GdZnI5 (Cc) | r2SCAN+rVV10 | average volume per atom 39.8 A^3/atom
Ba2Ga3PbH3 (P3m1) | r²SCAN | E_form -0.55 eV atom⁻¹
CsCo2O(BO3) (P-62c) | r²SCAN | calculated band gap 1.62 eV
Cs3NiO2(O2) (P-1) | r2SCAN+U | average volume per atom 22.4 A^3/atom
Ti2V3Ir2Al (P-4m2) | GGA-PBE | average volume per atom 14.5 A^3/atom
NaFe2O3 (C2/m) | r2SCAN+U | net magnetization 0.00 Bohr magnetons per atom
Lu6MnTl2 (P-62m) | r²SCAN | calculated band gap 0.00 eV
Sc3BiN (Pm-3m) | GGA-PBE | net magnetization 0.00 Bohr magnetons per atom